Computed values

- initially bare Ru(0001), after adsorbing 15.9 H per nm², 0.76 nm² cell: RPBE//r2SCAN+rVV10 (remark: r2SCAN+rVV10 missed its lab check on level shifts) work function 4.84 eV, modification-induced work function change, ΔΦ 0.04 eV
- gas-phase ligand exchange NiCp2 + AlH3 → NiHCp + AlH2Cp: PW6B95-D3(BJ)//ωB97X-D3(BJ) (remark: not checked against measurements) enthalpy of reaction at 298 K 81.7 kJ/mol
- cyclo[CH<sub>2</sub>CH<sub>2</sub>CH<sub>2</sub>CH<sub>2</sub>CH<sub>2</sub>CH]* → cyclo[CH<sub>2</sub>CH<sub>2</sub>CH<sub>2</sub>CH<sub>2</sub>CHCH]* + H* on Si-terminated C54-TiSi<sub>2</sub>(111): harmonic transition-state theory on rev-vdW-DF2 (remark: this method missed its lab check on barriers) log10(k<sub>1</sub>/s⁻¹), forward step, T = 200 °C -0.7, log10(k<sub>1</sub>/s⁻¹), forward step, T = 300 °C 1.6, log10(k<sub>1</sub>/s⁻¹), forward step, T = 400 °C 3.3, log10(k<sub>rev</sub>/s⁻¹) at 300 °C, per site at unit coverages 4.5
- the reaction Cu(acac)2* → Cu(acac)* + acac* on Cu(111), acac: acetylacetonate: rev-vdW-DF2 Cu–O distance in the transition state, breaking bond 2.41 Å, imaginary frequency of the transition state (magnitude, rigid slab) 49 1/cm, Bader charge on the adsorbate in the transition state (net) -0.84 e, ZPE difference between transition state and initial state 0.02 eV
- SiC (polytype 3C, space group F-43m, dopant Te, C-site dopant occupancy 3.7%, concentration 1.8×10²¹ cm⁻³), non-SOC calculation, ordered array of neutral impurities, host at its undoped r2SCAN lattice constants: HSE06 on r2SCAN geometries (remark: not checked against measurements; one dopant per cell can't show mixed charge states) number of free electrons per dopant atom 2
- Al(Me-amd) adsorbed on Al/Rh-terminated RhAl(110), Me-amd: N,N'-dimethylacetamidinate: rev-vdW-DF2 (remark: this method missed its lab check) reaction energy to form it from solid aluminum and gaseous CH<sub>4</sub>, NH<sub>3</sub> and H<sub>2</sub> 1.61 eV
- wurtzite GaN with Lu on 8.33% of the cation sites, (0001) film at +3% biaxial strain, one quasi-random Ga44Lu4N48 cell: GGA-PBEsol (remark: the same calculation in r2SCAN+rVV10 missed its lab check) electronic dielectric constant in the basal plane 6.30, ε<sub>zz</sub>^∞ (z ∥ c) 6.34
- adsorbed O atom on Al<sub>3</sub>Sc(111) with mixed Al–Sc termination, oxygen coverage of 1.1 nm⁻², most stable position: rev-vdW-DF2 height of the oxygen atom over the uppermost atoms of the pristine surface 0.82 Å, O–Al NN distance 1.84 Å, O–Sc NN distance 2.04 Å, Bader charge of the oxygen atom -1.62 e
- Ge(GeH<sub>3</sub>)F<sub>2</sub>-GeH<sub>3</sub> + HF reaction in water (Ge-Ge cleavage, Ge cluster model), microsolvated by 3 additional H2O, c(etchant) = 1 mol/L, direct path without an adduct: PBE0-D3(BJ)/SMD//B3LYP-D4 (remark: this method missed its lab check; the vibrations don't confirm a saddle) Gibbs energy of the first transition state relative to the separated reactants (Ge-F forms, Ge-Ge breaks and 2 H transfers, 25 °C) 149.5 kJ/mol
- lithium tantalate (LiTaO<sub>3</sub>) [R3c], LiNbO<sub>3</sub> structure, sheared on the (01-12) plane in the [0-111] direction, all other stresses zero: r²SCAN shear stress based on instantaneous area at a shear strain γ of 1.4% 1.26 GPa, shear stress based on instantaneous area at a shear strain γ of 3.5% 3.14 GPa, shear stress based on instantaneous area at a shear strain γ of 7% 6.35 GPa, shear stress based on instantaneous area at a shear strain γ of 10.5% 9.54 GPa, shear stress based on instantaneous area at a shear strain γ of 14% 12.4 GPa, shear stress based on instantaneous area at a shear strain γ of 17.5% 13.9 GPa
- clean Pt(111) surface, reaction Hf(NMe2)4 → C8H23HfN4* + H* (by C-H scission; Hf(NMe2)4 = tetrakis(dimethylamido)hafnium) at a full inhibitor layer of bis(dimethylamino)dimethylsilane (bound by SiMe2(NMe2)2 → SiC6H17N2* + ½ H2; 1.2 per nm²), 1.67 nm² supercell: r2SCAN+rVV10 (remark: not checked against measurements; an unconfirmed saddle; other bonds change too) E<sub>TS</sub> relative to the separated reactants -0.98 eV, energy barrier with respect to the adsorbed state 0.66 eV, change in transition-state energy due to the inhibitor (inhibited − uninhibited, most favorable site on each) 2.54 eV
- SiCl<sub>2</sub> adsorption on Si-terminated MnP-type RhSi(011), axes ordered b < a < c: optB88-vdW//rev-vdW-DF2 (remark: the same calculation in rev-vdW-DF2 missed its lab check) adsorption energy ΔE<sub>ads</sub> (exothermic negative) -2.66 eV, formation energy referenced to gas-phase HCl, SiH<sub>4</sub> and H<sub>2</sub> -2.91 eV